{"formula": "amorphous phase of In-Ga-Zn-O with 1:3:2 cation stoichiometry", "case": "H atom (neighbours Ga at 1.64 Å (which has 4 O), Zn at 1.76 Å (4 O); nearest O at 2.50 and 2.52 Å) at interstitial H (charge -1; as H on metal; nearest metals Ga at 1.6 Å, Zn at 1.8 Å, Ga at 3.0 Å, Ga at 3.3 Å and Zn at 3.4 Å)", "xc": "HSE06 on r²SCAN geometries", "remark": "such values missed their lab check, which had only other elements; a learned potential made the glass; usually not the lowest form at this charge", "nuclear quadrupole coupling constant C_Q of ²H [MHz]": 0.084, "EFG asymmetry parameter η": 0.17}